With r2SCAN, we obtain for Ir₃CoRh₄Mn₄Si₄ (P-43m) a near-Fermi-level density of states (DOS, window half-width ≈ 0.4 eV) of 0.239 states/eV per atom, a spin polarization near EF of 80.49 % and a maximum site-projected spin moment of 3.778 μ_B.
Calculations on Sr2CoGe (R3m) (-1% uniaxial strain along [0001]) with SG4 (remark: doubtful) yield a mean carrier speed at the Fermi energy of 2.589 10⁵ m/s.
With HSE06, we obtain for Pd₂PtSc (P4/mmm) a volume of 15.7 Å³ per atom.
Calculations on NbPd3Au5 (Imm2) with PBEsol yield an enthalpy of formation of -0.17 eV atom⁻¹.